Computed values

## As vacancy near the HfO2/Ga-terminated GaAs(001) interface, 7.6 Å into the GaAs from interface 1, the upper cation-terminated (001) face of GaAs against HfO2, site bonded to 4 Ga
TASK results
remark: one site in one model; one charge is only metastable; the same calculation in HSE06 missed its lab check
E(+3/+2) − EV, with EV of GaAs: -0.20 eV
E(+3/+1) − EV, with EV of GaAs: -0.47 eV
E(+2/+1) − EV, with EV of GaAs: -0.74 eV

## an As vacancy with added H near the interface of Al2O3 on Ga-terminated GaAs(001), 1.7 Å into the GaAs from interface 1, the upper cation-terminated (001) face of GaAs against Al2O3
HISS results
remark: one site in one model; a metastable level in HSE06; includes a wider rearrangement of the stack; its depth differs with its charge; the same calculation in HSE06 missed its lab check
E(-1/-2) − EV, with EV of GaAs: 1.05 eV